First-principles data

Calculations on Au_Ag (next to 9 Ag and 3 In) in InAg3 [No. 187] (x_Au = 3.7%) with PBE (remark: doubtful) yield a N(E) within ~0.4 eV of E_F of 0.252 states/eV per atom. Calculations on CuInSnGeO6 [R3] with LDA yield a N(E) within ~0.4 eV of E_F of 0.125 states/eV per atom.